Computed values

[r2SCAN+rVV10] Sc5BiSb4 (space group P63/mmc): density = 5.99 g/cm^3, signed distance to the hull of all other phases (positive above) = -1 meV per atom, cohesive energy per atom = 4.56 eV per atom, total DOS at the Fermi energy = 0.17 per eV per atom
[DFT (r2SCAN)] L12 Zr3In: bulk modulus B_0 = 100 GPa
[DFT (r2SCAN)] Sr2SnGeO6 (space group I4/m), (100) facet: surface energy γ = 1.29 J/m^2
[r2SCAN+D4] BiCuTe (space group P3m1): calculated energy gap = 0.00 eV
[DFT (r2SCAN)] ScW2Mo (space group P3m1), (11-22) facet: surface energy γ = 2.65 J/m^2
[DFT (r2SCAN)] Nb16Co15Ge16 (space group Pmm2): ΔE for the lowest-energy site swap of two unlike atoms = 3.23 eV
[r2SCAN+rVV10] rock-salt tin(II) telluride (space group Fm-3m), (210) facet: surface energy γ = 0.39 J/m^2
[DFT (r2SCAN)] YSc2O4 (space group Pnma): calculated energy gap = 0.14 eV